At the transition-state theory on HSE06-D3(BJ)//r²SCAN+rVV10 level, the etch step Cl2(g) → Cl (on a further Si) + Cl (on a further Si and its neighbour Si), with the surface's Si-Si parted (the first reaction of Cl2 near the C-Si dimer bond of (*Si)2(*SiCl)CCl; C in place of the reacting Si atom) on (2×1) Si(100) with one chlorine atom chemisorbed on each atom of the surface dimers (1.18 nm² cell) (remark: r2SCAN+rVV10 missed its lab check on barriers; a higher saddle may lie on the way; a lower path may exist; another bond may react more easily) shows a log10 of the reaction rate per free site in s⁻¹ from the gas phase at 1 Torr and 25 °C of -7.9, a log10 of the reaction rate per free site in s⁻¹ from the gas phase at 1 Torr and 250 °C of -3.6, a log10 of the reaction rate per free site in s⁻¹ from the gas phase at 1 Torr and 600 °C of -1.1, a log10 of the rate constant in s⁻¹ for reaction from the adsorbed state at 25 °C of -1.2 and a log10 of the rate constant in s⁻¹ for reaction from the adsorbed state at 250 °C of 4.2.
At the PBE0-D3(BJ)/SMD//B3LYP-D4 level, HF-mediated V–O bond scission in the V2O5 model cluster VO(OH)2-OVO(OH)2 in water (3 further explicit waters, etchant at 1 mol/L, a path on which the metal first binds the new group) (remark: this method missed its lab check; the change with temperature is unreliable; the metal has fewer neighbors than in many solids, so may react far more easily than its film; the metal may hold too few waters; ωB97M-V's barriers on metals are below measured ones; forms with a further bridge, which can be much lower, were left out) shows a log10(k_Eyring/s⁻¹) per bond at 80 °C with 1 mol/L etchant of 4.0.
At the HSE06 hybrid DFT level, Pd_Al in AlN (charge -3) (remark: from a small supercell, whose images affect the defect strongly) shows a separation between the palladium atom and each of its 2 nearest nitrogen atoms of 2.19 Å and an interatomic distance r(Pd–N) to the 3rd through 4th closest N atoms of 2.37 Å.
According to TASK, the B_Si–H complex near the Si(001)/SiO2 interface (0.6 Å into the Si from interface 1) (remark: one site in one model; one charge is only metastable; the same calculation in HSE06 missed its lab check) has a (+1/0) charge transition level above the Si VBM of -2.43 eV, a (0/-1) charge transition level above the Si VBM of 3.21 eV and a (0/-2) charge transition level above the Si VBM of 2.05 eV.
At the r2SCAN meta-GGA level, Gd_Ga in ZnInGaO4 (R3m) (ordered model, neutral) shows an off-centre shift of gadolinium relative to the lattice site of 0.05 Å.
At the PBEsol on rescaled r²SCAN geometries level, a free-standing (0001) slab, 0.71 nm thick, of WC (P-6m2) (5 atomic layers, both faces W-terminated, with 6.8 O atoms/nm² adsorbed in an ordered layer on the top face, 300 K, current along [11-20]) (remark: not checked against measurements) shows a ballistic-limit G/W (chemical potential shift Δμ = -0.2 eV) of 5.37 G₀/nm, a ballistic-limit G/W (chemical potential shift Δμ = -0.1 eV) of 4.72 G₀/nm, a ballistic-limit G/W (chemical potential shift Δμ = +0.1 eV) of 4.66 G₀/nm and a ballistic-limit G/W (chemical potential shift Δμ = +0.2 eV) of 4.42 G₀/nm.
According to DD-PBE0 on HSE06 geometries, Te_O in m-ZrO2 (charge -1, spin 1/2, on the O site with 3 Zr at a mean 2.09 Å, about C1 symmetry, nucleus: Zr with 6 O at 2.11 to 2.26 Å and 1 Te at 2.60 Å, with the most spin) (remark: not checked against measurements) has a quadrupolar coupling constant of ⁹¹Zr of -43.6 MHz.
According to TASK on r²SCAN+rVV10 geometries, 2H-WSe2 (P63/mmc) with a substitutional P_Se density of 6.7×10²⁰ cm⁻³ (2.08% of the Se sublattice) (bulk layered crystal, periodic array of neutral dopants, at the undoped r2SCAN+rVV10 lattice, no spin-orbit coupling) (remark: the same calculation in HSE06 missed its lab check; the sampled k-points may miss some valleys) has an optical effective mass of the undoped host with the same number of holes in a jellium background of 0.817 m₀ and a ħω_p (unscreened, undoped host with jellium background, equal hole density) of 1.06 eV.